Simulation summary

SiBr2Cl4 [#1], gap: HSE06, wavelength: 360, thickness: 500; r2SCAN+rVV10 with independent particles and HSE06's gap, where absorption reaches 1 per μm; threshold energy hν for an absorption coefficient of 1 per micron: 2.23 eV
Sn2TeI2 [#166]; r2SCAN+rVV10 with independent particles and HSE06's gap, where absorption reaches 1 per μm; threshold energy hν for an absorption coefficient of 1 per micron: 1.64 eV
CuAlSn2P4 [I-4], gap: HSE06, wavelength: 589, thickness: 100; r2SCAN with independent particles and HSE06's gap, where absorption reaches 1 per μm; threshold energy hν for an absorption coefficient of 1 per micron: 1.55 eV
TaNbO5 [#139]; r2SCAN with independent particles and HSE06's gap, where absorption reaches 1 per μm (remark: by direct transitions alone, 1.59 eV above the indirect gap); threshold energy hν for an absorption coefficient of 1 per micron: 4.24 eV
antiferroelectric NaCN [Pmmn], gap: HSE06, wavelength: 589, thickness: 500; r2SCAN with independent particles and HSE06's gap, where absorption reaches 1 per μm (remark: by direct transitions alone, 0.25 eV above the indirect gap); threshold energy hν for an absorption coefficient of 1 per micron: 7.10 eV
ScAc3O6 [#146]; an independent-particle absorption spectrum (r2SCAN, shifted to HSE06's gap) (remark: by direct transitions alone, 0.46 eV above the indirect gap); threshold energy hν for an absorption coefficient of 1 per micron: 5.26 eV
SbOF3 [#2]; r2SCAN+rVV10 with independent particles and HSE06's gap, where absorption reaches 1 per μm (remark: 0.51 eV above the gap); threshold energy hν for an absorption coefficient of 1 per micron: 4.93 eV
RbCd2As2H [#107]; r2SCAN with independent particles and r2SCAN's gap, where absorption reaches 1 per μm (remark: by direct transitions alone, 0.21 eV above the indirect gap); threshold energy hν for an absorption coefficient of 1 per micron: 1.00 eV